PET-OMat-S (machine-learned potential) run on Li2AgAsS4 (I-42m) finished: formation enthalpy = -0.59 eV/atom
optB88-vdW run on YPt₄Ag (F-43m) finished: formation enthalpy = -0.75 eV/atom
RPA@r2SCAN run on CrB₃ (R-3m) finished: formation enthalpy = -0.22 eV/atom
OFR2 run on HfTi₃C₂As₂ (P3m1) (remark: doubtful: it includes the strain energy of another functional's geometry) finished: formation enthalpy = -1.03 eV/atom
r2SCAN run on CaGeTe₂ (Pm) finished: formation enthalpy = -0.95 eV/atom
PBEsol run on MgAl₂Se₄ (P-42m) finished: formation enthalpy = -0.93 eV/atom
TM run on Zr₄C₃O (Pm-3m) finished: formation enthalpy = -1.47 eV/atom
r2SCAN run on IrRhHgGa (F-43m) finished: formation enthalpy = -0.03 eV/atom
MS-PBEl run on WTaS₂Se₂ (P-6m2) (remark: doubtful: it includes the strain energy of another functional's geometry) finished: formation enthalpy = -0.67 eV/atom
SevenNet-0 (machine-learned potential) run on Lu2HfO5 (C2/c) finished: formation enthalpy = -3.65 eV/atom
r2SCAN+rVV10 run on HfSi (P6₃/mmc) (remark: doubtful: it includes the strain energy of another functional's geometry) finished: formation enthalpy = -0.18 eV/atom; vs lab value: HfSi (Pnma): formation enthalpy -142.26 kJ/mol
PBEsol run on KSrI₃ (Cmcm) finished: formation enthalpy = -1.80 eV/atom
PET-OMat-S (machine-learned potential) run on Rb₂SnCl₂I₄ (C2/m) finished: formation enthalpy = -1.22 eV/atom
r2SCAN run on InGa₂AlSb₄ (P-42m) finished: formation enthalpy = -0.23 eV/atom
r2SCAN run on scheelite LuVO₄ finished: formation enthalpy = -3.26 eV/atom
HSE06 run on Gd6TeO12 (R-3) finished: formation enthalpy = -3.12 eV/atom